First-principles data

* Rb3SbSe2F4 in C2: G₀W₀@HSE06 minimum direct energy gap Eg from HSE06-based G₀W₀ 4.28 eV, Eg^dir − Eg (HSE06+G0W0) 0.00 eV
* Rb2Sn2O3 in R-3m, rhombohedral: G₀W₀@HSE06 minimum direct energy gap Eg from HSE06-based G₀W₀ 2.64 eV, Eg^dir − Eg (HSE06+G0W0) 0.00 eV
* NO2 in R3m, rhombohedral, start: HSE06: G₀W₀@HSE06 minimum direct energy gap Eg from HSE06-based G₀W₀ 4.33 eV, Eg^dir − Eg (HSE06+G0W0) 0.37 eV
* α-MgH2 in P42/mnm: G₀W₀@HSE06 minimum direct energy gap Eg from HSE06-based G₀W₀ 7.49 eV, Eg^dir − Eg (HSE06+G0W0) 0.92 eV